Simulation summary

the gas-phase dissociative ionization e⁻ + Co(CO)(NO)(PH3) → Co(CO)(PH3)⁺ + NO + 2 e⁻ was studied in ωB97M-V//ωB97X-D3(BJ) (remark: not checked against measurements; unsure, as CCSD(T) disagrees; spin-contaminated), where its reaction threshold energy from thermochemistry at 0 K equals 7.54 eV.

the gas-phase dissociative ionization e⁻ + GaMe2(SiMe3) → GaMe(SiMe3) + CH3⁺ + 2 e⁻ was studied in r²SCAN-D4//ωB97X-D3(BJ) (remark: not checked against measurements), where its reaction threshold energy from thermochemistry at 0 K equals 13.02 eV.

Within B2GP-PLYP-D3(BJ)//ωB97X-D3(BJ), the gas-phase dissociative ionization e⁻ + CF3OCF=CF2 → CF3O + C2F3⁺ + 2 e⁻ (parent molecule: perfluoro(methyl vinyl ether)) (remark: this method's mean absolute error is over its lab check's limit; a ground state's spin is unsure) is found to have a reaction threshold energy from thermochemistry at 0 K of 14.67 eV.

the gas-phase DI process e⁻ + Fe(CO)3 → 2e⁻ + Fe(CO)2⁺ + CO was studied in ωB97M-V//ωB97X-D3(BJ) (remark: not checked against measurements; unsure, as CCSD(T) disagrees), where its reaction threshold energy from thermochemistry at 0 K equals 7.41 eV.

the gas-phase ion-pair formation e⁻ + ZnMe(O2CH) → Zn(O2CH)⁻ (rearranged) + CH3⁺ + e⁻ was studied in CCSD(T)//ωB97X-D3(BJ) (remark: not checked against measurements), where its reaction threshold energy from thermochemistry at 0 K equals 11.12 eV.

the gas-phase dissociative ionization e⁻ + TeMe(SiH3) → TeMe + SiH3⁺ + 2 e⁻ was studied in CCSD(T)//ωB97X-D3(BJ) (remark: not checked against measurements), where its reaction threshold energy from thermochemistry at 0 K equals 10.65 eV.

Within B2GP-PLYP-D3(BJ)//ωB97X-D3(BJ), the gas-phase DEA reaction CrO2Cl2 + e⁻ → CrO2Cl⁻ + Cl (remark: not checked against measurements; the double hybrid and the other functionals disagree) is found to have a reaction threshold energy from thermochemistry at 0 K of 1.30 eV.

dissociative electron ionisation of isolated Hf(GeH3)Cl3 (products: HfCl3, GeH3⁺, 2 e⁻) was studied in B2GP-PLYP-D3(BJ)//ωB97X-D3(BJ) (remark: not checked against measurements), where its reaction threshold energy from thermochemistry at 0 K equals 10.67 eV.

Within ωB97M-V//ωB97X-D3(BJ), electron-impact dissociative attachment of CClI2 gas forming CI2 and Cl⁻ (remark: not checked against measurements) is found to have a reaction threshold energy from thermochemistry at 0 K of -0.41 eV.

the gas-phase dissociative ionization e⁻ + RhH(chd) → RhH + chd⁺ + 2 e⁻ (chd: 1,3-cyclohexadiene) was studied in ωB97M-V//ωB97X-D3(BJ) (remark: not checked against measurements), where its reaction threshold energy from thermochemistry at 0 K equals 9.89 eV.

Within r²SCAN-D4//ωB97X-D3(BJ), the gas-phase dissociative ionization e⁻ + SnMe(OMe) → SnMe⁺ + OCH3 + 2 e⁻ (remark: not checked against measurements) is found to have a reaction threshold energy from thermochemistry at 0 K of 10.10 eV.

the gas-phase dissociative electron attachment e⁻ + Ti(MeCp)Cl3 → Ti(MeCp)Cl2 + Cl⁻ was studied in B2GP-PLYP-D3(BJ)//ωB97X-D3(BJ) (remark: not checked against measurements), where its reaction threshold energy from thermochemistry at 0 K equals 0.38 eV.

the gas-phase ionizing electron–AlCl2(NiPr2) collision yielding AlCl2 + NiPr2⁺ + 2e (fragment ion rearranged) was studied in ωB97M-V//ωB97X-D3(BJ) (remark: not checked against measurements), where its reaction threshold energy from thermochemistry at 0 K equals 9.10 eV.

the gas-phase DI process e⁻ + Mo(CO)5(OH2) → 2e⁻ + Mo(CO)5⁺ + H2O was studied in r²SCAN-D4//ωB97X-D3(BJ) (remark: not checked against measurements), where its reaction threshold energy from thermochemistry at 0 K equals 9.31 eV.

Within ωB97M-V//ωB97X-D3(BJ), electron-impact dissociative attachment of TiCl4(AsH3) gas forming TiCl3(AsH3) and Cl⁻ (remark: not checked against measurements; far from the other functionals) is found to have a reaction threshold energy from thermochemistry at 0 K of -0.51 eV.

the gas-phase dissociative electron attachment e⁻ + OAc → CH3CO + O⁻ (parent molecule: the neutral radical of the acetato ligand) was studied in r²SCAN-D4//ωB97X-D3(BJ) (remark: not checked against measurements), where its reaction threshold energy from thermochemistry at 0 K equals 3.23 eV.

the gas-phase dissociative electron attachment e⁻ + Fe(acac)2 → Fe(acac) + acac⁻ (acac: acetylacetonato) was studied in PBE0-D3(BJ)//ωB97X-D3(BJ) (remark: not checked against measurements; a ground state's spin is unsure), where its reaction threshold energy from thermochemistry at 0 K equals 2.11 eV.

Within B2GP-PLYP-D3(BJ)//ωB97X-D3(BJ), the gas-phase dissociative ionization e⁻ + GeFI2 → GeFI⁺ + I + 2 e⁻ (remark: not checked against measurements) is found to have a reaction threshold energy from thermochemistry at 0 K of 10.23 eV.

Within CCSD(T)//ωB97X-D3(BJ), the SiBrI2 + Cl⁺ + 2e⁻ channel in the electron ionization of gas-phase SiClBrI2 (remark: not checked against measurements) is found to have a reaction threshold energy from thermochemistry at 0 K of 17.24 eV.

Within CCSD(T)//ωB97X-D3(BJ), the gas-phase dissociative electron attachment e⁻ + ScOCl → ScCl⁻ + O (remark: not checked against measurements) is found to have a reaction threshold energy from thermochemistry at 0 K of 5.95 eV.

Within r²SCAN-D4//ωB97X-D3(BJ), the gas-phase dissociative ionization e⁻ + AlH3(AsH3) → AlH2(AsH3) + H⁺ + 2 e⁻ (remark: not checked against measurements) is found to have a reaction threshold energy from thermochemistry at 0 K of 16.99 eV.

the gas-phase dissociative ionization e⁻ + Si(O)HMe → SiHMe + O⁺ + 2 e⁻ was studied in ωB97M-V//ωB97X-D3(BJ) (remark: not checked against measurements), where its reaction threshold energy from thermochemistry at 0 K equals 20.19 eV.

Within r²SCAN-D4//ωB97X-D3(BJ), the ionizing electron–molecule collision e + Se(SiH3) → SiH3 + Se⁺ + 2e in the gas phase (remark: not checked against measurements) is found to have a reaction threshold energy from thermochemistry at 0 K of 12.94 eV.

Within B2GP-PLYP-D3(BJ)//ωB97X-D3(BJ), the gas-phase dissociative electron attachment e⁻ + ZnEtF → ZnEt + F⁻ (remark: not checked against measurements) is found to have a reaction threshold energy from thermochemistry at 0 K of 2.09 eV.